Computed values

| compound | method | remark | thermodynamic energy threshold E_thr at 0 K [eV] |
|---|---|---|---|
| dissociative electron attachment to gas-phase FeO yielding O⁻ and Fe | PBE0-D3(BJ)//ωB97X-D3(BJ) | not checked against measurements | 2.77 |